When BiNbO4 (space group P-1) is calculated with DFT (r2SCAN), the clamped-ion dielectric permittivity ε(∞) is 5.74, the lowest optical phonon frequency at Γ is 48 cm⁻¹ and the highest phonon frequency at Γ with the non-analytical term correction is 885 cm⁻¹.
When Mg3WO6 (space group R-3) is calculated with r2SCAN+U, the clamped-ion dielectric permittivity ε(∞) is 3.75, the lowest optical phonon frequency is 101 cm⁻¹ and the highest phonon frequency at Γ with the non-analytical term correction is 862 cm⁻¹.
We ran r2SCANh on BaSr2O3 (space group P-3m1, No. 164) and found that its clamped-ion dielectric permittivity ε(∞) is 3.53, its lowest optical phonon frequency at Γ is 68 cm⁻¹ and its highest phonon frequency at Γ with the non-analytical term correction is 456 cm⁻¹.
When Ag2CuTaTe4 (space group P-42m) is calculated with HSEsol, the clamped-ion dielectric permittivity ε(∞) is 6.69, the lowest optical phonon frequency at Γ is 41 cm⁻¹ and the highest phonon frequency at Γ with the non-analytical term correction is 221 cm⁻¹.
We ran r2SCANh on Ca4Al6O12Te (space group I-43m, No. 217) and found that its clamped-ion dielectric permittivity ε(∞) is 2.81, its lowest optical phonon frequency at Γ is 47 cm⁻¹ and its highest phonon frequency at Γ with the non-analytical term correction is 924 cm⁻¹.
When hexagonal YGaO3 (space group P6_3cm, No. 185) is calculated with r2SCANh, the clamped-ion dielectric permittivity ε(∞) is 3.73, the lowest optical phonon frequency at Γ is 104 cm⁻¹ and the highest phonon frequency at Γ with the non-analytical term correction is 742 cm⁻¹.
We ran DFT (r2SCAN) on brownmillerite Sr2In2O5 and found that its clamped-ion dielectric permittivity ε(∞) is 3.86, its lowest optical phonon frequency at Γ is 77 cm⁻¹ and its highest phonon frequency at Γ with the non-analytical term correction is 687 cm⁻¹.
When ordered In0.5Ga1.5O3 (space group Cm, No. 8) is calculated with DFT (r2SCAN), the clamped-ion dielectric permittivity ε(∞) is 3.88, the lowest optical phonon frequency at Γ is 94 cm⁻¹, the highest phonon frequency at Γ with the non-analytical term correction is 811 cm⁻¹ and the mean polar phonon frequency is 147 cm⁻¹.